First-principles data

## NO/Ir(111) (methylcyclopentadienyl precoverage 1.9 nm⁻²), 1.61 nm² cell
rev-vdW-DF2 results
remark: this method missed its lab check on clean surfaces
adsorption energy (negative values indicate binding): -2.32 eV

## wurtzite-type AlN with boron substituted on 8.33% of the cation sites, (0001) film at -1% biaxial strain, one quasi-random Al44B4N48 cell, uniform polarization reversal through the layered hexagonal structure
DFT (PBEsol) results
spontaneous polarization P<sub>s</sub> (half the switched charge along c): 142.6 μC cm⁻²